{"formula": "alpha-cristobalite SiO2 (101) surface carrying 4.9 × 10¹⁴ single silanols/cm²", "case": "band of the bend of OH bonded to Ru (mixed with the torsion of OH bonded to Si; one mode per cell) at the reacting site after the step O-Ru(C5H5)(CO)2* + H2O → O-Ru(OH)(CO)2* + CpH (earlier: RuCpEt(CO)2 binds at O-H and loses Et as C2H6), cell area 1.6 nm²", "xc": "r2SCAN+rVV10", "remark": "such values missed their lab check in r2SCAN+rVV10; the product may have lower forms", "harmonic normal-mode frequency [1/cm]": 841, "harmonic vibrational frequency upon H-to-D isotopic substitution [1/cm]": 638}
{"formula": "uncovered (110) face of molybdenum", "case": "band of the antisymmetric C-H stretch of CH3 bonded to C (one mode per cell) at the reacting site before the step Et* → CH2=CH2* + H* (earlier: Et is adsorbed alone), cell area 1.1 nm²", "xc": "rev-vdW-DF2", "remark": "such values missed their lab check in r2SCAN+rVV10", "harmonic normal-mode frequency [1/cm]": 3026}
{"formula": "monoclinic hafnium oxide", "sg": "No. 14", "case": "lanthanum atom occupying a hafnium lattice site next to a carbon atom occupying an oxygen lattice site, charge +3, at a 3-fold site of O, C1 symmetry, local vibrational mode: the 2nd highest of 3, mainly a stretch of O-C", "xc": "r²SCAN", "remark": "its lab check passed, but had no case like this", "mode frequency (harmonic) [1/cm]": 1187, "harmonic vibrational wavenumber after ¹²C → ¹³C isotopic substitution of the defect's C [1/cm]": 1156, "harmonic vibrational frequency with ¹⁸O substituted for ¹⁶O at an O site 1.32 Å from the defect C atom [1/cm]": 1168}
{"formula": "3C-SiC", "sg": "F-43m", "case": "B on C's site next to B on Si's site, 3C polytype, charge -1, C3v symmetry, local vibrational mode: the 2nd highest of 2, 2-fold degenerate, in a phonon gap", "xc": "HSE06 at r2SCAN's lattice", "remark": "its lab check passed, but had no case like this", "mode frequency (harmonic) [1/cm]": 731}
{"formula": "wurtzite GaN", "sg": "P63mc", "case": "In on Ga's site next to interstitial F, charge -1, Cs symmetry, local vibrational mode: the 2nd highest of 7 found about its light atoms, mostly of atoms other than the defect's F", "xc": "r²SCAN", "remark": "further local modes may be missing", "mode frequency (harmonic) [1/cm]": 825, "mode wavenumber in the harmonic approximation (one N 2.33 Å from the defect's F labelled as ¹⁵N rather than ¹⁴N) [1/cm]": 805}
{"formula": "β-Si3N4(0001) with 6.0 NH2/nm² and 6.0 NH/nm²", "case": "band of the Si-N stretch of NH2 bonded to Si (the higher in wavenumber of 2 such; 2 modes per cell) at the reacting site after the step N-H* + Hf(NEtMe)4 → N-Hf(NEtMe)3* + HNEtMe, cell area 1.5 nm²", "xc": "r2SCAN+rVV10", "remark": "such values missed their lab check in r2SCAN+rVV10; the product may have lower forms", "intensity-weighted average harmonic wavenumber [1/cm]": 859, "harmonic vibrational frequency upon H-to-D isotopic substitution [1/cm]": 818}
{"formula": "otherwise unpassivated Si(001)-2×1 with one Ge surface layer", "case": "band of the twist of SiH2 bonded to two Ge (one mode per cell) at the reacting site before the step SiH2* → SiH* + H* (bridging neighbouring atoms of two dimers in one row (Ge and Ge)), cell area 2.4 nm²", "xc": "rev-vdW-DF2", "harmonic normal-mode frequency [1/cm]": 536}
{"formula": "Cu2O", "sg": "Pn-3m", "case": "vacancy of O next to interstitial H, charge -1, C2v symmetry, local vibrational mode: the 2nd highest of 2", "xc": "RPBE at r2SCAN's lattice", "harmonic vibrational frequency (72-site supercell, single k-point) [1/cm]": 1038}